* tetragonal Sm5Ir2O12 in I41/a, temperature: 300: Boltzmann equation in PET-OMat, on a structure that the potential relaxed and DFT didn't mean lattice thermal conductivity at 300 K by the Boltzmann equation in a learned potential 0.89 W/(m K), lattice thermal conductivity in its best direction at 300 K by the Boltzmann equation in a learned potential 0.91 W/(m K), lattice thermal conductivity in its worst direction at 300 K by the Boltzmann equation in a learned potential 0.85 W/(m K), ratio of the best direction's lattice thermal conductivity to the worst's at 300 K by the Boltzmann equation in a learned potential 1.07, mean lattice thermal conductivity with one isotope of each element at 300 K by the Boltzmann equation in a learned potential 0.89 W/(m K), mean width of the phonons, as a share of their frequency, at 300 K by the Boltzmann equation in a learned potential 6.16 %
* tetragonal La2CuCdPO2Se in P4/nmm, temperature: 300: Boltzmann equation in PET-MAD, on a structure that the potential relaxed and DFT didn't mean lattice thermal conductivity at 300 K by the Boltzmann equation in a learned potential 2.60 W/(m K), lattice thermal conductivity in its best direction at 300 K by the Boltzmann equation in a learned potential 3.52 W/(m K), lattice thermal conductivity in its worst direction at 300 K by the Boltzmann equation in a learned potential 0.75 W/(m K), ratio of the best direction's lattice thermal conductivity to the worst's at 300 K by the Boltzmann equation in a learned potential 4.69, mean lattice thermal conductivity with one isotope of each element at 300 K by the Boltzmann equation in a learned potential 2.62 W/(m K), mean width of the phonons, as a share of their frequency, at 300 K by the Boltzmann equation in a learned potential 6.70 %
* LiMgTa2O4H in P-6c2, temperature: 300: Boltzmann equation in PET-MAD, on a structure that the potential relaxed and DFT didn't mean lattice thermal conductivity at 300 K by the Boltzmann equation in a learned potential 14.57 W/(m K), mean lattice thermal conductivity with one isotope of each element at 300 K by the Boltzmann equation in a learned potential 14.74 W/(m K), mean width of the phonons, as a share of their frequency, at 300 K by the Boltzmann equation in a learned potential 1.45 %, share of the lattice thermal conductivity that is tunnelling between modes at 300 K by the Boltzmann equation in a learned potential 3.27 %, share of the heat-carrying phonons' scattering that is by four-phonon collisions at 300 K by the Boltzmann equation in a learned potential 3.6 %, free path beyond which half of the heat is carried at 300 K by the Boltzmann equation in a learned potential 60.6 nm
* hexagonal LuAlO3 in P63cm, temperature: 300: Boltzmann equation in PET-MAD, on a structure that the potential relaxed and DFT didn't mean lattice thermal conductivity at 300 K by the Boltzmann equation in a learned potential 13.88 W/(m K), lattice thermal conductivity in its best direction at 300 K by the Boltzmann equation in a learned potential 15.60 W/(m K), lattice thermal conductivity in its worst direction at 300 K by the Boltzmann equation in a learned potential 13.02 W/(m K), ratio of the best direction's lattice thermal conductivity to the worst's at 300 K by the Boltzmann equation in a learned potential 1.20, mean lattice thermal conductivity with one isotope of each element at 300 K by the Boltzmann equation in a learned potential 14.02 W/(m K), mean width of the phonons, as a share of their frequency, at 300 K by the Boltzmann equation in a learned potential 1.50 %; vs lab value: LuAlO3 (perovskite, Pnma): thermal conductivity 11 W/(m K) (single crystal, undoped, approximate literature average)
* rhombohedral CuInO2 in R-3m, temperature: 300: Boltzmann equation in PET-MAD, on a structure that the potential relaxed and DFT didn't mean lattice thermal conductivity at 300 K by the Boltzmann equation in a learned potential 17.93 W/(m K), lattice thermal conductivity in its best direction at 300 K by the Boltzmann equation in a learned potential 24.61 W/(m K), lattice thermal conductivity in its worst direction at 300 K by the Boltzmann equation in a learned potential 14.60 W/(m K), ratio of the best direction's lattice thermal conductivity to the worst's at 300 K by the Boltzmann equation in a learned potential 1.69, mean lattice thermal conductivity with one isotope of each element at 300 K by the Boltzmann equation in a learned potential 18.30 W/(m K), mean width of the phonons, as a share of their frequency, at 300 K by the Boltzmann equation in a learned potential 1.37 %
* orthorhombic TiGeO4 in Cmmm, temperature: 300: Boltzmann equation in PET-MAD, on a structure that the potential relaxed and DFT didn't mean lattice thermal conductivity at 300 K by the Boltzmann equation in a learned potential 17.68 W/(m K), lattice thermal conductivity in its best direction at 300 K by the Boltzmann equation in a learned potential 25.18 W/(m K), lattice thermal conductivity in its worst direction at 300 K by the Boltzmann equation in a learned potential 12.56 W/(m K), ratio of the best direction's lattice thermal conductivity to the worst's at 300 K by the Boltzmann equation in a learned potential 2.00, mean lattice thermal conductivity with one isotope of each element at 300 K by the Boltzmann equation in a learned potential 17.96 W/(m K), mean width of the phonons, as a share of their frequency, at 300 K by the Boltzmann equation in a learned potential 2.40 %
* LiLaZnP2 in P3m1, temperature: 300: Boltzmann equation in PET-MAD, on a structure that the potential relaxed and DFT didn't mean lattice thermal conductivity at 300 K by the Boltzmann equation in a learned potential 4.45 W/(m K), lattice thermal conductivity in its best direction at 300 K by the Boltzmann equation in a learned potential 4.61 W/(m K), lattice thermal conductivity in its worst direction at 300 K by the Boltzmann equation in a learned potential 4.36 W/(m K), ratio of the best direction's lattice thermal conductivity to the worst's at 300 K by the Boltzmann equation in a learned potential 1.06, mean lattice thermal conductivity with one isotope of each element at 300 K by the Boltzmann equation in a learned potential 4.51 W/(m K), mean width of the phonons, as a share of their frequency, at 300 K by the Boltzmann equation in a learned potential 2.33 %
* orthorhombic InS in Pnnm, temperature: 300: Boltzmann equation in PET-MAD, on a structure that the potential relaxed and DFT didn't mean lattice thermal conductivity at 300 K by the Boltzmann equation in a learned potential 7.03 W/(m K), lattice thermal conductivity in its best direction at 300 K by the Boltzmann equation in a learned potential 10.44 W/(m K), lattice thermal conductivity in its worst direction at 300 K by the Boltzmann equation in a learned potential 3.55 W/(m K), ratio of the best direction's lattice thermal conductivity to the worst's at 300 K by the Boltzmann equation in a learned potential 2.94, mean lattice thermal conductivity with one isotope of each element at 300 K by the Boltzmann equation in a learned potential 7.05 W/(m K), mean width of the phonons, as a share of their frequency, at 300 K by the Boltzmann equation in a learned potential 1.47 %
* SrCu2O4 in Fmmm, temperature: 300: Boltzmann equation in PET-MAD, on a structure that the potential relaxed and DFT didn't mean lattice thermal conductivity at 300 K by the Boltzmann equation in a learned potential 13.95 W/(m K), lattice thermal conductivity in its best direction at 300 K by the Boltzmann equation in a learned potential 32.34 W/(m K), lattice thermal conductivity in its worst direction at 300 K by the Boltzmann equation in a learned potential 4.62 W/(m K), ratio of the best direction's lattice thermal conductivity to the worst's at 300 K by the Boltzmann equation in a learned potential 7.00, mean lattice thermal conductivity with one isotope of each element at 300 K by the Boltzmann equation in a learned potential 14.14 W/(m K), mean width of the phonons, as a share of their frequency, at 300 K by the Boltzmann equation in a learned potential 1.80 %
* cubic ZnIn2S4 in Fd-3m, temperature: 300: Boltzmann equation in PET-MAD, on a structure that the potential relaxed and DFT didn't mean lattice thermal conductivity at 300 K by the Boltzmann equation in a learned potential 6.69 W/(m K), lattice thermal conductivity in its best direction at 300 K by the Boltzmann equation in a learned potential 6.69 W/(m K), lattice thermal conductivity in its worst direction at 300 K by the Boltzmann equation in a learned potential 6.69 W/(m K), ratio of the best direction's lattice thermal conductivity to the worst's at 300 K by the Boltzmann equation in a learned potential 1.00, mean lattice thermal conductivity with one isotope of each element at 300 K by the Boltzmann equation in a learned potential 6.71 W/(m K), mean width of the phonons, as a share of their frequency, at 300 K by the Boltzmann equation in a learned potential 2.60 %
* tetragonal CuCdBeGaTe4 in I-4, temperature: 300: Boltzmann equation in PET-MAD, on a structure that the potential relaxed and DFT didn't mean lattice thermal conductivity at 300 K by the Boltzmann equation in a learned potential 7.95 W/(m K), lattice thermal conductivity in its best direction at 300 K by the Boltzmann equation in a learned potential 8.37 W/(m K), lattice thermal conductivity in its worst direction at 300 K by the Boltzmann equation in a learned potential 7.11 W/(m K), ratio of the best direction's lattice thermal conductivity to the worst's at 300 K by the Boltzmann equation in a learned potential 1.18, mean lattice thermal conductivity with one isotope of each element at 300 K by the Boltzmann equation in a learned potential 8.14 W/(m K), mean width of the phonons, as a share of their frequency, at 300 K by the Boltzmann equation in a learned potential 0.97 %
* K2B2S5 in Pbcn, temperature: 300: Boltzmann equation in PET-MAD, on a structure that the potential relaxed and DFT didn't mean lattice thermal conductivity at 300 K by the Boltzmann equation in a learned potential 0.45 W/(m K), lattice thermal conductivity in its best direction at 300 K by the Boltzmann equation in a learned potential 0.57 W/(m K), lattice thermal conductivity in its worst direction at 300 K by the Boltzmann equation in a learned potential 0.38 W/(m K), ratio of the best direction's lattice thermal conductivity to the worst's at 300 K by the Boltzmann equation in a learned potential 1.49, mean lattice thermal conductivity with one isotope of each element at 300 K by the Boltzmann equation in a learned potential 0.45 W/(m K), mean width of the phonons, as a share of their frequency, at 300 K by the Boltzmann equation in a learned potential 7.33 %
* monoclinic V2O5 in P21/m, temperature: 300: Boltzmann equation in PET-MAD, on a structure that the potential relaxed and DFT didn't mean lattice thermal conductivity at 300 K by the Boltzmann equation in a learned potential 4.12 W/(m K), lattice thermal conductivity in its best direction at 300 K by the Boltzmann equation in a learned potential 7.76 W/(m K), mean lattice thermal conductivity with one isotope of each element at 300 K by the Boltzmann equation in a learned potential 4.13 W/(m K), mean width of the phonons, as a share of their frequency, at 300 K by the Boltzmann equation in a learned potential 3.50 %, share of the lattice thermal conductivity that is tunnelling between modes at 300 K by the Boltzmann equation in a learned potential 13.00 %, share of the heat-carrying phonons' scattering that is by four-phonon collisions at 300 K by the Boltzmann equation in a learned potential 9.0 %; vs lab value: V2O5 (Pmmn): thermal conductivity 4.4 W/(m K) (298 K)
* TaBO4 in I41/amd, temperature: 300: Boltzmann equation in PET-MAD, on a structure that the potential relaxed and DFT didn't mean lattice thermal conductivity at 300 K by the Boltzmann equation in a learned potential 40.41 W/(m K), lattice thermal conductivity in its best direction at 300 K by the Boltzmann equation in a learned potential 46.46 W/(m K), lattice thermal conductivity in its worst direction at 300 K by the Boltzmann equation in a learned potential 37.39 W/(m K), ratio of the best direction's lattice thermal conductivity to the worst's at 300 K by the Boltzmann equation in a learned potential 1.24, mean lattice thermal conductivity with one isotope of each element at 300 K by the Boltzmann equation in a learned potential 40.56 W/(m K), mean width of the phonons, as a share of their frequency, at 300 K by the Boltzmann equation in a learned potential 0.70 %
* orthorhombic BiInSe in Pnma, temperature: 300: Boltzmann equation in PET-MAD, on a structure that the potential relaxed and DFT didn't mean lattice thermal conductivity at 300 K by the Boltzmann equation in a learned potential 2.53 W/(m K), lattice thermal conductivity in its best direction at 300 K by the Boltzmann equation in a learned potential 4.53 W/(m K), lattice thermal conductivity in its worst direction at 300 K by the Boltzmann equation in a learned potential 1.04 W/(m K), ratio of the best direction's lattice thermal conductivity to the worst's at 300 K by the Boltzmann equation in a learned potential 4.35, mean lattice thermal conductivity with one isotope of each element at 300 K by the Boltzmann equation in a learned potential 2.54 W/(m K), mean width of the phonons, as a share of their frequency, at 300 K by the Boltzmann equation in a learned potential 1.10 %
* orthorhombic CaGa2GeN4 in Pmn21, temperature: 300: Boltzmann equation in PET-MAD, on a structure that the potential relaxed and DFT didn't mean lattice thermal conductivity at 300 K by the Boltzmann equation in a learned potential 26.10 W/(m K), lattice thermal conductivity in its best direction at 300 K by the Boltzmann equation in a learned potential 31.17 W/(m K), lattice thermal conductivity in its worst direction at 300 K by the Boltzmann equation in a learned potential 19.83 W/(m K), ratio of the best direction's lattice thermal conductivity to the worst's at 300 K by the Boltzmann equation in a learned potential 1.57, mean lattice thermal conductivity with one isotope of each element at 300 K by the Boltzmann equation in a learned potential 26.98 W/(m K), mean width of the phonons, as a share of their frequency, at 300 K by the Boltzmann equation in a learned potential 0.71 %
* orthorhombic ZnGaON in Pna21, temperature: 300: Boltzmann equation in PET-MAD, on a structure that the potential relaxed and DFT didn't mean lattice thermal conductivity at 300 K by the Boltzmann equation in a learned potential 30.68 W/(m K), lattice thermal conductivity in its best direction at 300 K by the Boltzmann equation in a learned potential 32.80 W/(m K), lattice thermal conductivity in its worst direction at 300 K by the Boltzmann equation in a learned potential 29.06 W/(m K), ratio of the best direction's lattice thermal conductivity to the worst's at 300 K by the Boltzmann equation in a learned potential 1.13, mean lattice thermal conductivity with one isotope of each element at 300 K by the Boltzmann equation in a learned potential 31.74 W/(m K), mean width of the phonons, as a share of their frequency, at 300 K by the Boltzmann equation in a learned potential 1.11 %
* Ag2AlBTe4 in I-4, temperature: 300: Boltzmann equation in PET-MAD, on a structure that the potential relaxed and DFT didn't mean lattice thermal conductivity at 300 K by the Boltzmann equation in a learned potential 1.88 W/(m K), lattice thermal conductivity in its best direction at 300 K by the Boltzmann equation in a learned potential 1.93 W/(m K), lattice thermal conductivity in its worst direction at 300 K by the Boltzmann equation in a learned potential 1.79 W/(m K), ratio of the best direction's lattice thermal conductivity to the worst's at 300 K by the Boltzmann equation in a learned potential 1.07, mean lattice thermal conductivity with one isotope of each element at 300 K by the Boltzmann equation in a learned potential 1.90 W/(m K), mean width of the phonons, as a share of their frequency, at 300 K by the Boltzmann equation in a learned potential 2.24 %
* cubic ordered Na1.5Li1.5AlF6 in Ia-3d, temperature: 300: Boltzmann equation in PET-MAD, on a structure that the potential relaxed and DFT didn't mean lattice thermal conductivity at 300 K by the Boltzmann equation in a learned potential 2.27 W/(m K), lattice thermal conductivity in its best direction at 300 K by the Boltzmann equation in a learned potential 2.27 W/(m K), lattice thermal conductivity in its worst direction at 300 K by the Boltzmann equation in a learned potential 2.27 W/(m K), ratio of the best direction's lattice thermal conductivity to the worst's at 300 K by the Boltzmann equation in a learned potential 1.00, mean lattice thermal conductivity with one isotope of each element at 300 K by the Boltzmann equation in a learned potential 2.28 W/(m K), mean width of the phonons, as a share of their frequency, at 300 K by the Boltzmann equation in a learned potential 3.96 %
* Pb3BiNiNb3O13 in P1, temperature: 300: Boltzmann equation in PET-OMat, on a structure that the potential relaxed and DFT didn't (remark: without scattering by spins) mean lattice thermal conductivity at 300 K by the Boltzmann equation in a learned potential 0.92 W/(m K), lattice thermal conductivity in its best direction at 300 K by the Boltzmann equation in a learned potential 0.98 W/(m K), lattice thermal conductivity in its worst direction at 300 K by the Boltzmann equation in a learned potential 0.88 W/(m K), ratio of the best direction's lattice thermal conductivity to the worst's at 300 K by the Boltzmann equation in a learned potential 1.11, mean lattice thermal conductivity with one isotope of each element at 300 K by the Boltzmann equation in a learned potential 0.92 W/(m K), lattice thermal conductivity along a at 300 K by the Boltzmann equation in a learned potential 0.97 W/(m K)
* monoclinic LuBiAl2Mo2O12 in Pc, temperature: 300: Boltzmann equation in PET-MAD, on a structure that the potential relaxed and DFT didn't mean lattice thermal conductivity at 300 K by the Boltzmann equation in a learned potential 2.94 W/(m K), mean lattice thermal conductivity with one isotope of each element at 300 K by the Boltzmann equation in a learned potential 2.95 W/(m K), mean width of the phonons, as a share of their frequency, at 300 K by the Boltzmann equation in a learned potential 2.29 %, share of the lattice thermal conductivity that is tunnelling between modes at 300 K by the Boltzmann equation in a learned potential 22.45 %, share of the heat-carrying phonons' scattering that is by four-phonon collisions at 300 K by the Boltzmann equation in a learned potential 5.3 %, free path beyond which half of the heat is carried at 300 K by the Boltzmann equation in a learned potential 28.3 nm
* tetragonal CdBe5Pd2Te8 in P-4m2, temperature: 300: Boltzmann equation in PET-MAD, on a structure that the potential relaxed and DFT didn't mean lattice thermal conductivity at 300 K by the Boltzmann equation in a learned potential 6.87 W/(m K), lattice thermal conductivity in its best direction at 300 K by the Boltzmann equation in a learned potential 9.45 W/(m K), lattice thermal conductivity in its worst direction at 300 K by the Boltzmann equation in a learned potential 1.72 W/(m K), ratio of the best direction's lattice thermal conductivity to the worst's at 300 K by the Boltzmann equation in a learned potential 5.51, mean lattice thermal conductivity with one isotope of each element at 300 K by the Boltzmann equation in a learned potential 7.51 W/(m K), mean width of the phonons, as a share of their frequency, at 300 K by the Boltzmann equation in a learned potential 0.80 %
* mazorite (Ba3(PO4)2), temperature: 300: Boltzmann equation in PET-MAD, on a structure that the potential relaxed and DFT didn't mean lattice thermal conductivity at 300 K by the Boltzmann equation in a learned potential 1.81 W/(m K), lattice thermal conductivity in its best direction at 300 K by the Boltzmann equation in a learned potential 2.15 W/(m K), lattice thermal conductivity in its worst direction at 300 K by the Boltzmann equation in a learned potential 1.64 W/(m K), ratio of the best direction's lattice thermal conductivity to the worst's at 300 K by the Boltzmann equation in a learned potential 1.31, mean lattice thermal conductivity with one isotope of each element at 300 K by the Boltzmann equation in a learned potential 1.82 W/(m K), mean width of the phonons, as a share of their frequency, at 300 K by the Boltzmann equation in a learned potential 3.38 %
* rhombohedral Sc3InO6 in R3, temperature: 300: Boltzmann equation in PET-MAD, on a structure that the potential relaxed and DFT didn't mean lattice thermal conductivity at 300 K by the Boltzmann equation in a learned potential 10.06 W/(m K), lattice thermal conductivity in its best direction at 300 K by the Boltzmann equation in a learned potential 10.36 W/(m K), lattice thermal conductivity in its worst direction at 300 K by the Boltzmann equation in a learned potential 9.91 W/(m K), ratio of the best direction's lattice thermal conductivity to the worst's at 300 K by the Boltzmann equation in a learned potential 1.05, mean lattice thermal conductivity with one isotope of each element at 300 K by the Boltzmann equation in a learned potential 10.07 W/(m K), mean width of the phonons, as a share of their frequency, at 300 K by the Boltzmann equation in a learned potential 1.61 %
* trigonal Hf2ON2 in P-3c1, temperature: 300: Boltzmann equation in PET-MAD, on a structure that the potential relaxed and DFT didn't mean lattice thermal conductivity at 300 K by the Boltzmann equation in a learned potential 10.48 W/(m K), mean lattice thermal conductivity with one isotope of each element at 300 K by the Boltzmann equation in a learned potential 10.78 W/(m K), mean width of the phonons, as a share of their frequency, at 300 K by the Boltzmann equation in a learned potential 1.57 %, share of the lattice thermal conductivity that is tunnelling between modes at 300 K by the Boltzmann equation in a learned potential 5.26 %, share of the heat-carrying phonons' scattering that is by four-phonon collisions at 300 K by the Boltzmann equation in a learned potential 4.5 %, free path beyond which half of the heat is carried at 300 K by the Boltzmann equation in a learned potential 86.8 nm
* rhombohedral SiB4CP4 in R3m, temperature: 300: Boltzmann equation in PET-MAD, on a structure that the potential relaxed and DFT didn't mean lattice thermal conductivity at 300 K by the Boltzmann equation in a learned potential 349.24 W/(m K), lattice thermal conductivity in its best direction at 300 K by the Boltzmann equation in a learned potential 371.32 W/(m K), lattice thermal conductivity in its worst direction at 300 K by the Boltzmann equation in a learned potential 305.08 W/(m K), ratio of the best direction's lattice thermal conductivity to the worst's at 300 K by the Boltzmann equation in a learned potential 1.22, mean lattice thermal conductivity with one isotope of each element at 300 K by the Boltzmann equation in a learned potential 377.04 W/(m K), mean width of the phonons, as a share of their frequency, at 300 K by the Boltzmann equation in a learned potential 0.18 %
* CuPdO2 in P42/mmc, temperature: 300: Boltzmann equation in PET-MAD, on a structure that the potential relaxed and DFT didn't mean lattice thermal conductivity at 300 K by the Boltzmann equation in a learned potential 30.50 W/(m K), lattice thermal conductivity in its best direction at 300 K by the Boltzmann equation in a learned potential 33.15 W/(m K), lattice thermal conductivity in its worst direction at 300 K by the Boltzmann equation in a learned potential 29.18 W/(m K), ratio of the best direction's lattice thermal conductivity to the worst's at 300 K by the Boltzmann equation in a learned potential 1.14, mean lattice thermal conductivity with one isotope of each element at 300 K by the Boltzmann equation in a learned potential 31.60 W/(m K), mean width of the phonons, as a share of their frequency, at 300 K by the Boltzmann equation in a learned potential 1.06 %
* tetragonal Cu2BeSiSe4 in I-4, temperature: 300: Boltzmann equation in PET-MAD, on a structure that the potential relaxed and DFT didn't mean lattice thermal conductivity at 300 K by the Boltzmann equation in a learned potential 5.49 W/(m K), lattice thermal conductivity in its best direction at 300 K by the Boltzmann equation in a learned potential 5.70 W/(m K), lattice thermal conductivity in its worst direction at 300 K by the Boltzmann equation in a learned potential 5.38 W/(m K), ratio of the best direction's lattice thermal conductivity to the worst's at 300 K by the Boltzmann equation in a learned potential 1.06, mean lattice thermal conductivity with one isotope of each element at 300 K by the Boltzmann equation in a learned potential 5.54 W/(m K), mean width of the phonons, as a share of their frequency, at 300 K by the Boltzmann equation in a learned potential 1.82 %
* rhombohedral NaBiTeSe in R3m, temperature: 300: Boltzmann equation in PET-MAD, on a structure that the potential relaxed and DFT didn't mean lattice thermal conductivity at 300 K by the Boltzmann equation in a learned potential 1.15 W/(m K), lattice thermal conductivity in its best direction at 300 K by the Boltzmann equation in a learned potential 1.37 W/(m K), lattice thermal conductivity in its worst direction at 300 K by the Boltzmann equation in a learned potential 0.73 W/(m K), ratio of the best direction's lattice thermal conductivity to the worst's at 300 K by the Boltzmann equation in a learned potential 1.87, mean lattice thermal conductivity with one isotope of each element at 300 K by the Boltzmann equation in a learned potential 1.16 W/(m K), mean width of the phonons, as a share of their frequency, at 300 K by the Boltzmann equation in a learned potential 5.81 %
* orthorhombic RbWSbO6 in Ima2, temperature: 300: Boltzmann equation in PET-MAD, on a structure that the potential relaxed and DFT didn't mean lattice thermal conductivity at 300 K by the Boltzmann equation in a learned potential 2.18 W/(m K), lattice thermal conductivity in its best direction at 300 K by the Boltzmann equation in a learned potential 2.57 W/(m K), lattice thermal conductivity in its worst direction at 300 K by the Boltzmann equation in a learned potential 1.93 W/(m K), ratio of the best direction's lattice thermal conductivity to the worst's at 300 K by the Boltzmann equation in a learned potential 1.33, mean lattice thermal conductivity with one isotope of each element at 300 K by the Boltzmann equation in a learned potential 2.19 W/(m K), mean width of the phonons, as a share of their frequency, at 300 K by the Boltzmann equation in a learned potential 2.40 %
* cubic ZnBe3Te4 in P-43m, temperature: 300: Boltzmann equation in PET-MAD, on a structure that the potential relaxed and DFT didn't mean lattice thermal conductivity at 300 K by the Boltzmann equation in a learned potential 26.73 W/(m K), lattice thermal conductivity in its best direction at 300 K by the Boltzmann equation in a learned potential 26.73 W/(m K), lattice thermal conductivity in its worst direction at 300 K by the Boltzmann equation in a learned potential 26.73 W/(m K), ratio of the best direction's lattice thermal conductivity to the worst's at 300 K by the Boltzmann equation in a learned potential 1.00, mean lattice thermal conductivity with one isotope of each element at 300 K by the Boltzmann equation in a learned potential 29.66 W/(m K), mean width of the phonons, as a share of their frequency, at 300 K by the Boltzmann equation in a learned potential 0.52 %
* cubic VF2 in Pa-3, temperature: 300: Boltzmann equation in PET-OMat, on a structure that the potential relaxed and DFT didn't (remark: without scattering by spins) mean lattice thermal conductivity at 300 K by the Boltzmann equation in a learned potential 13.29 W/(m K), lattice thermal conductivity in its best direction at 300 K by the Boltzmann equation in a learned potential 13.29 W/(m K), lattice thermal conductivity in its worst direction at 300 K by the Boltzmann equation in a learned potential 13.29 W/(m K), ratio of the best direction's lattice thermal conductivity to the worst's at 300 K by the Boltzmann equation in a learned potential 1.00, mean lattice thermal conductivity with one isotope of each element at 300 K by the Boltzmann equation in a learned potential 13.29 W/(m K), lattice thermal conductivity along a at 300 K by the Boltzmann equation in a learned potential 13.29 W/(m K)